We ran r²SCAN+rVV10 on SnTe2S6 (C2/m) and found that its calculated single-layer band gap is 1.07 eV, its calculated monolayer direct band gap is 1.24 eV and its calculated Eg (monolayer, with SOC) is 0.99 eV.
When Hf vacancy in cotunnite HfO2 (Pnma) (in the growth that favours it most) is calculated with r²SCAN with HSE06 band edges, the defect formation energy at mid-gap is 2.50 eV.
When a Si vacancy in BaGeSiS4 (P21/m) is calculated with r²SCAN+rVV10 with HSE06 band edges, the zero-phonon line (ZPL) for electron capture at q = -1 is 1.79 eV, the structural relaxation energy after a defect of charge -1 captures an electron is 0.80 eV, the mean phonon energy of the q → q − 1 electron-capture transition with q = -1 is 30 meV, the lower-bound estimate of the Huang–Rhys parameter S for electron trapping in charge state -1 is 26.5, the classical nonradiative multiphonon (NMP) barrier for electron capture in charge state -1 is 0.31 eV and the photoluminescence peak energy for radiative recombination of a conduction-band electron with the defect in charge state -1 is 1.00 eV.
When VCaBr4 (C2/m) is calculated with r²SCAN+U+rVV10, the 1L electron affinity is 3.00 eV, the single-layer thickness (outermost atoms, center to center) is 3.15 angstrom, the layer strain upon isolation from the bulk is 0.0 %, the basal spacing of the crystal is 6.26 angstrom and the minimum interlayer atom–atom distance is 3.82 angstrom.
When Y11Gd5O24(0 0 1) surface (P1) (Y3O4-terminated, with GdO2 beneath, from the bulk band edges) is calculated with HSE06, the electron affinity is 0.23 eV.
When an interstitial H atom in ScTeO3F (Pnna) (at the allowed chemical potentials that minimize its formation energy) is calculated with r²SCAN with HSE06 band edges, the defect formation energy at mid-gap is 0.83 eV.
We ran r2SCAN on the (103) surface of Cu2MgSiS4 (I-42m) (ending in S over Si, from the bulk band edges) and found that its electron affinity is 3.36 eV.
When calcium hexafluoroplatinate(10-12) surface (P-31c) (terminated by 2 F, with 2 F beneath, from the bulk band edges) is calculated with HSE06, the electron affinity is 4.99 eV.